monoclinic Zn2Pd3Pt2 (C2/m, no. 12) | GGA-PBEsol | bulk modulus B 202 GPa